Compound	System	Functional	Remark	Result
the reaction HI* → H* + I* on Si-terminated HfSi(210) (axes b < c < a)	-	r²SCAN+rVV10//rev-vdW-DF2	the same calculation in rev-vdW-DF2 missed its lab check; the saddle is mainly another motion than the bond's breaking	reaction barrier measured from the adsorbed reactant 0.12 eV; TS energy vs. gas-phase reactant -0.66 eV
fourth transition state in the aqueous cleavage of the Zr-O bond of Zr(OH)3-OZr(OH)3 (a cluster model of ZrO2) by HF2⁻ with NH4⁺	3 further explicit waters, etchant at 1 mol/L, its parts already together, a path on which the metal first binds the new group; at this point: Zr-O breaks	B3LYP-D4/C-PCM	-	Zr-O bond distance (bond to the leaving group) 3.286 Å; magnitude of the imaginary frequency ν‡ 109 cm⁻¹
InGaZnO$_{4}$ quenched into the amorphous state at 3 K ps⁻¹	O atom (bonded to 1 In, 1 Ga and 1 Zn; 3.67 Å from the defect) at an O vacancy holding one H (charge -1; as H on metal; the missing O was bonded to 1 In, 1 Ga and 1 Zn; nearest metals In at 1.7 Å, Ga at 1.8 Å, Zn at 2.1 Å, Zn at 2.8 Å and Ga at 3.1 Å)	DFT (r2SCAN)	not checked against measurements; a learned potential made the glass; metals trap two of the electrons, and in HSE06 such forms are almost never as stable as charge +1; without the cell's charged background, about 0.2 eV higher per unit of positive charge; with the core hole its sign may differ	initial-state O 1s binding energy relative to the average for oxygen in the defect-free film 0.19 eV; O 1s BE shift (initial state only, same atom, defective minus pristine) -0.09 eV
Ru(0001) with 1.0×10¹⁴ F/cm² on its terrace	etch step *Ru + *F → RuF(g) (the Ru is an adatom, and takes F from the terrace), lateral cell area of 1.01 nm²	r²SCAN+rVV10	the saddle may be that of another motion	net Bader charge on the reacting F atom at the saddle point -0.66 e